DFT results

Task: estimate the r2SCAN+rVV10 result for 2-butyne adsorbed on bare Cu(111) (molecularly adsorbed at 1.14 per nm²).
Answer: shortest bond from adsorbate C to surface Cu 2.05 Å and largest C-C bond length change upon adsorption 0.169 Å